Formula & Case & Functional & Remark & ΔE_TS relative to the clean surface (gas-phase reference for both) [eV] \\
\hline
Rh(CH2CHCH2)3* → Rh(CH2CHCH2)2(CH2CHCH)* + H* on Rh(111) already carrying 5.1 × 10¹⁴ O adatoms/cm² & 1.57 nm² surface supercell & rev-vdW-DF2 & this method missed its lab check on clean surfaces' barriers; it binds differently on the clean surface & 0.17 \\